formula	symmetry	system	method	result
Mo2Re2S7Se	P3m1	at 1.5 GPa	vdW-DF3-opt1	density of states within about 0.4 eV of the Fermi energy 0.518 states/eV per atom
Pd7Al3	C2/m	-	LDA	density of states within about 0.2 eV of the Fermi energy 0.305 states/eV per atom
Au4Pd2Ti	C2/m	-	PET-MAD-S 1.6 (machine-learned potential)	V/N 16.4 Å^3/atom
ScMgSi6	P4/mmm	-	HSE06	density of states within about 0.2 eV of the Fermi energy 0.292 states/eV per atom